DFT results

Task: estimate the r2SCAN with a full core hole result for an O atom (neighbours Ga at 1.85 Å (which has 4 O), Zn at 2.11 Å (5 O), In at 2.13 Å (6 O), In at 2.24 Å (6 O)) in amorphous In-Ga-Zn oxide (In:Ga:Zn = 2:3:1) (defect-free, quenched sample 3, 1 eV broadening, energy scale calibrated to ZnO's measured peak) (remark: such values missed their lab check; a learned potential made the glass).
Answer: rising-edge energy at 0.25 Mb in the O K-edge absorption spectrum 532.48 eV, O K-edge XAS centroid (528–548 eV) 538.67 eV, E_peak (O K-edge XAS, peak 1 of 2) 534.8 eV and energy of the 2nd of 2 peaks in the O K-edge XANES 539.1 eV

Task: estimate the B3LYP-D4/C-PCM with no outer waters result for [Au(C2H8N2)2]3+ in water (square planar, singlet, ligand bound by 4 amine N; ligand, in any protonation state: ethylenediamine).
Answer: length of the N–H bond to the most positive H atom 1.028 Å, vibrational zero-point energy 616.4 kJ mol⁻¹ and Au coordination number 4

Q: What does DFT-r2SCAN give for an In atom (bonded to 5 O; 3.58 Å from the defect) at an O vacancy holding one H (charge -1; as H on metal; the missing O was bonded to 3 In and 1 Zn; nearest metals In at 1.7 Å, Zn at 1.7 Å, In at 2.1 Å, In at 2.5 Å and Ga at 3.6 Å) in amorphous InGaZnO4 (remark: not checked against measurements; a learned potential made the glass; it may ionize in a larger cell; metals trap two of the electrons, and in HSE06 such forms are almost never as stable as charge +1; without the cell's charged background, about 0.2 eV higher per unit of positive charge; with the core hole its sign may differ)?
A: The initial-state In 1s core-level shift (CLS) from the mean In binding energy in the defect-free film is -0.40 eV and the initial-state In 1s core-level binding energy shift relative to the same atom in the defect-free structure is 0.01 eV.

Task: estimate the DFT-r2SCAN result for O vacancy with added H near the amorphous HfO2/amorphous In3GaZn2O8 interface (0.1 Å from interface 1 on the amorphous HfO2 side) (remark: one site in one model; the defect moves or rebonds away from this site; a lower structure may be missing; the passivant doesn't stay bonded at the defect; includes a wider rearrangement of the stack; not checked against measurements).
Answer: E_reaction (passivation, H2 reservoir) at EF = E_midgap of amorphous In3GaZn2O8, negative for exothermic -1.45 eV

Q: What does HSE06 on r2SCAN geometries give for a Zn atom (bonded to 4 O; 2.93 Å from the defect) at interstitial H (charge +1; as a hydroxyl; nearest metals Ga at 2.5 Å, Ga at 2.6 Å, Ga at 2.7 Å, Zn at 2.9 Å and Ga at 2.9 Å) in amorphous GaZnO_x (Ga/Zn = 2/1) (remark: such values missed their lab check; a learned potential made the glass; includes a lasting rearrangement of the glass)?
A: The ⁶⁷Zn quadrupolar coupling constant C_Q is -28.6 MHz.

Task: estimate the rev-vdW-DF2 result for a single Mg_Si defect 0.4 Å beneath the Si-terminated ZrSi2(021) surface (setting with b > a > c).
Answer: Mg height above the topmost atoms of the clean surface 0.01 Å, Mg offset from the lattice site 0.47 Å, shortest Mg–Si distance 2.81 Å, shortest Mg–Zr distance 3.04 Å, Bader charge on Mg 1.00 e and maximum atomic displacement d_max in the host 0.14 Å

Q: What does r2SCAN ΔSCF on r2SCAN+rVV10 geometries give for a Hf atom (bonded to 4 N, and to 2 O of the surface) of intact adsorbed Hf(NEtMe)4 on hydroxylated (-111) surface of monoclinic ZrO2 with 4.5 bridging OH groups per nm² (adsorbed at an areal density of 0.75/nm²) (remark: its lab check passed, but had no case like this; its calibration, in a metal, may not carry over; at best metastable, as a reacted form is lower; a bond of the surface opens; less sure for a transition metal in a compound)?
A: The Hf 4f7/2 BE (vs. E_vac of the adsorbate-free surface, one-point calibration to experiment) is 20.26 eV.

Q: What does RPBE-D3(0) on r2SCAN+rVV10 geometries give for single He atom on free-standing 1H-MoS2 (monolayer), O_S substitutional defect on the upper face (remark: r2SCAN+rVV10 missed its lab check on the few such cases measured; partly strain, at r2SCAN+rVV10's lattice constant)?
A: The ETS − E_sheet − E_gas for permeation is 5.68 eV and the penetration barrier from the upper-side physisorption minimum is 5.71 eV.

Q: What does DFT-r2SCAN give for V2AlC (space group P63/mmc) (MAX-phase structure, in tension along [2-1-10], other stresses relaxed) (remark: run without spin, though a magnetic state lies lower at the highest stress; past the first instability in r2SCAN)?
A: The effective elastic modulus of the slowest sound wave at tensile strain ε = 20% is -111.6 GPa.

Q: What does B3LYP-D4/C-PCM give for the first intermediate in the aqueous oxidation of the Ge-Si bond of Ge(OH)2F-SiH3 (a cluster model of SiGe) by peracetic acid (3 further explicit waters, etchant at 1 mol/L, multistep oxidation; at this point: adduct)?
A: The Ge–Si distance to the leaving group is 2.401 Å.

Task: estimate the HSE06-D3//r2SCAN+rVV10 result for HBr on hydroxylated α-Al2O3 (1-102) with 4.1 on-top OH and 4.1 bridging OH groups per nm² (non-dissociative adsorption, θ = 0.82 nm⁻²) (remark: not checked against measurements; at best metastable, as a reacted form is lower in r2SCAN+rVV10).
Answer: electronic adsorption energy ΔE_ads, exothermic negative -0.47 eV

Task: estimate the DFT-r2SCAN result for a complex of Cl at an interstitial site and a substitutional C impurity (Cl_i–C_Si) in diamond cubic Si (space group No. 227) (overall spin moment 1 μB when the defect charge is 0, 0 μB when it is -1, metastable arrangement when it is 0) (remark: it has rearranged away from the named sites; such energies were too low in their lab check).
Answer: E_abs for electron photoemission to the conduction band from q = -1 (vertical) 0.20 eV and vertical emission energy for radiative capture of a hole by the defect in charge state -1 0.57 eV